Calculated properties

| Formula | System | Functional | Remark | Result |
|---|---|---|---|---|
| clean Ru(0001) surface | reaction [C2H3O2]* + RuCpEt(CO)2 → [C2H3O2]Ru(C5H5)Et(CO)* + CO (RuCpEt(CO)2 = dicarbonyl(cyclopentadienyl)(ethyl)ruthenium) at a full inhibitor layer of acetic acid (bound by AcOH → C2H3O2* + ½ H2; 7.6 per nm²), less one molecule per cell,, 1.57 nm² periodic slab model | optB88-vdW//r2SCAN+rVV10 | not checked against measurements; from a constrained structure, not a true saddle | ΔE‡ relative to the separated reactants 2.21 eV; surface reaction barrier starting from the adsorbed state 2.85 eV |
| amorphous Al2O3 surface bearing 7.2 OH groups per nm² | reaction O-[C4H12NSi]* + Mo(NMe2)4 → O-Mo(NMe2)3* + [C4H12NSi]NMe2 (Mo(NMe2)4 = tetrakis(dimethylamido)molybdenum) at a full inhibitor layer of bis(dimethylamino)dimethylsilane (bound by SiMe2(NMe2)2 + H* → SiC4H12N* + C2H7N; 1.8 per nm²), 1.11 nm² periodic slab model | r2SCAN+rVV10 | not checked against measurements; an unconfirmed saddle; its electronic state is in doubt; one patch of a glass that a learned potential made; the slab has a lower form | ΔE‡ relative to the separated reactants 1.95 eV; surface reaction barrier starting from the adsorbed state 2.57 eV |
| amorphous SiO2 surface bearing 4.1 OH groups per nm² | reaction [C2H3O2]* + Hf(OtBu)4 → OtBu* + [C2H3O2]Hf(OtBu)3 (Hf(OtBu)4 = tetrakis(tert-butoxo)hafnium) at a full inhibitor layer of acetic acid (bound by AcOH + OH* → C2H3O2* + H2O; 3.4 per nm²), 1.45 nm² periodic slab model | r2SCAN+rVV10 | not checked against measurements; an unconfirmed saddle; one patch of a glass that a learned potential made; the slab has a lower form | ΔE‡ relative to the separated reactants -0.10 eV; surface reaction barrier starting from the adsorbed state 1.13 eV |
| clean (100)-oriented TiN surface | reaction Mo(PhEt)2 → Mo(PhEt)* + PhEt* (Mo(PhEt)2 = bis(ethylbenzene)molybdenum) at a full inhibitor layer of acetic acid (bound by AcOH → C2H3O2* + ½ H2; 5.6 per nm²), 1.78 nm² periodic slab model | r2SCAN+rVV10 | not checked against measurements; from a constrained structure, not a true saddle; its electronic state is in doubt | ΔE‡ relative to the separated reactants 6.39 eV; surface reaction barrier starting from the adsorbed state 6.99 eV; ΔE‡ shift of the TS level by the inhibitor (inhibited − uninhibited, best site on each) 6.42 eV |
| clean W(110) surface | reaction Mo(NtBu)2(NMe2)2 → Mo(NtBu)2(NMe2)* + NMe2* (Mo(NtBu)2(NMe2)2 = bis(tert-butylimido)bis(dimethylamido)molybdenum) at a full inhibitor layer of butanal (bound by butanal → C4H7O* + ½ H2; 4.0 per nm²), 1.48 nm² periodic slab model | rev-vdW-DF2//r2SCAN+rVV10 | not checked against measurements; a structure isn't fully relaxed; from a constrained structure, not a true saddle; the inhibitors move aside, over an unknown barrier | ΔE‡ relative to the separated reactants 4.23 eV; surface reaction barrier starting from the adsorbed state 4.79 eV; ΔE‡ shift of the TS level by the inhibitor (inhibited − uninhibited, best site on each) 8.98 eV |
| amorphous Si3N4 with 4.3 NH2 and 4.3 NH per nm² | reaction N-H* + Hf(MeCp)2Me2 → N-Hf(MeCp)2Me* + CH4 (Hf(MeCp)2Me2 = dimethylbis(methylcyclopentadienyl)hafnium) at a full inhibitor layer of acetic acid (bound by AcOH + NH2* → C2H3O2* + NH3; 4.3 per nm²), less one molecule per cell,, 1.16 nm² cell | optB88-vdW//r2SCAN+rVV10 | not checked against measurements; its edge-sharing tetrahedra may be unusually reactive; one patch of a glass that a learned potential made; the slab has a lower form | ΔE‡ relative to the separated reactants 0.67 eV; ΔE‡ shift of the TS level by the inhibitor (inhibited − uninhibited, best site on each) 0.66 eV; final-state energy with products adsorbed, relative to reactants at infinite separation -1.08 eV; reaction energy from the separated reactants to the separated products -0.80 eV |
| amorphous HfO2 surface bearing 6.7 OH groups per nm² | reaction MoO2Cl2 → MoO2Cl* + Cl* at a full inhibitor layer of butylphosphonic acid (bound by BuPO3H2 + OH* → PC4H10O3* + H2O; 3.3 per nm²), less one molecule per cell,, 1.19 nm² periodic slab model | rev-vdW-DF2//r2SCAN+rVV10 | not checked against measurements; one patch of a glass that a learned potential made | ΔE‡ relative to the separated reactants -0.49 eV; surface reaction barrier starting from the adsorbed state 0.34 eV; ΔE‡ shift of the TS level by the inhibitor (inhibited − uninhibited, best site on each) 0.86 eV; final-state energy with products adsorbed, relative to reactants at infinite separation -0.85 eV |